Calculated properties

## orthorhombic ordered In0.25Al0.75P (space group Amm2)
HSE06 hybrid DFT results
theoretical energy band gap: 2.1 eV

## RbCa2TaO5 (space group Immm)
CAM-B3LYP results
V/N: 15 Å³ per atom

## monoclinic Ba2Sr2CaO5 (space group Cm)
DFT (PBEsol) results
remark: doubtful
m_e*: 0.53 m_0

## Au2HPS4 (space group P1)
optPBE-vdW results
V/N: 24 Å³ per atom

## monoclinic Li2PtO3 (space group C2/m), +2.25% [100] uniaxial strain, lateral dimensions fixed
DFT (PBEsol) results
minimum optical phonon frequency ω_min at the Γ point (imaginary modes negative): 108.8 cm⁻¹
average high-frequency dielectric constant: 5.514
n_∞ (orientational average): 2.348

## In3AlAs4 (space group Pm)
r2SCAN meta-GGA results
mean bond length between the As site and its 4 nearest neighbours: 2.598 angstrom

## BaMg2AsBi (space group P3m1)
r2SCAN meta-GGA results
direction-averaged hole mass m_h (harmonic mean): 0.227 m_0

## SrIn2O4 (space group Pnma), -1% biaxial strain in the (010) plane
PET-MAD-S 1.6+D3(BJ) (machine-learned potential) results
strain energy per atom: 2.198 meV per atom
mean in-plane stress (negative in compression): -2.694 GPa